| Crystal | Space group | System | Functional | Remark | Result |
|---|---|---|---|---|---|
| Al₃N₂As | I4̄m2 | +1.5% (001) biaxial strain, out-of-plane dimension fixed | DFT-PBEsol | - | density of states within about 0.2 eV of the Fermi level 0.086 states/eV per atom; energy relative to the unstrained cell 5.462 meV/atom; mean in-plane stress, positive in tension 4.232 GPa |
| NbMoSe₂Te₂ | P3m1 | - | r2SCAN+rVV10 | - | volume 23.7 Å³/atom |
| Cu5AgSe | P4/mmm | - | DFT-HSE06 | - | calculated band gap 0.00 eV |
| Sc₆N | P3̄1m | - | MACE-MPA-0 (machine-learned potential) | - | formation energy -0.50 eV/atom |
| Ti5Zr | Amm2 | - | DFT-r2SCAN | - | density 4.974 g/cm³; mean distance to the nearest neighbour 2.907 Å; lattice constant a 4.720 Å; lattice constant b 3.003 Å; lattice constant c 15.57 Å; mean distance from the Zr site to its 14 nearest neighbours 3.164 Å |
| Zn₃CdSSe₃ | Cm | - | Stillinger-Weber (force field) | without LO-TO splitting | highest zone-center phonon frequency 431 cm-1 |
| MoWSe₄ | P6̄m2 | ordering with P6̄m2 symmetry, 50% of pairs unlike | Hartree-Fock | doubtful: it includes the strain energy of another functional's geometry | energy relative to the P-6m2 order with 0% unlike pairs -3.512 meV/atom |
| Sn₄CdSe₅ | I4/m | +0.75% (001) biaxial strain | DFT-PBEsol | - | energy relative to the unstrained cell 1.113 meV/atom; mean in-plane stress, positive in tension 1.075 GPa |
| Cu₂YLaCa₂Se₆ | Pm | - | DFT-PBEsol | doubtful | hole mass (harmonic mean over directions) 0.897 m_e |
| Na2TaVS4 | P-62m | - | DFT-r2SCAN | - | onset of strong absorption (10 per μm) 1.386 eV; reflectance at 589 nm 40.11 %; refractive index at 589 nm 2.759; refractive index at 193 nm 2.161; extinction coefficient at 193 nm 1.610 |
| Pt8Li | I4/mmm | - | DFT-HSE06 | - | volume 14.7 Å³/atom |
| C₁₄H₁₄N₄O₄ | P1̄ | +4.5% (100) biaxial strain | HSE06+D3 | - | calculated smallest direct gap 3.273 eV |